{"compound": "Mo4S2Se3Te3", "space_group": "P1", "system": "Sb substituting for Te (site 2 of 3), 1 in 6", "method": "PET-MAD-S 1.6+D3(BJ) (machine-learned potential)", "substitution energy [eV]": 0.7}
{"compound": "tetragonal AuSb2Sn3", "space_group": "I4/mmm, no. 139", "system": "Mg_Sn (next to 4 Au and 2 Sb), 1 of 15 replaced", "method": "GGA-PBEsol", "substitution energy [eV]": -0.2}
{"compound": "cubic AuGeZn", "space_group": "F-43m, no. 216", "system": "Cd_Au, 1 of 8 replaced", "method": "r²SCAN+rVV10", "remark": "doubtful: it includes the strain energy of another functional's geometry", "substitution energy [eV]": 0.9}
{"compound": "tetragonal AlAs3B2", "space_group": "I-4m2, no. 119", "system": "Pb_Al, 1 of 9 replaced", "method": "MS0", "remark": "doubtful: it includes the strain energy of another functional's geometry", "substitution energy [eV]": 3.4}